crystal	functional	remark	work of separation [J/m²]
cubic FeNi₃(100) grown on Ruddlesden-Popper Ba₂ZrS₄(001)	r2SCAN+rVV10	this method failed a lab check: work of separation	1.89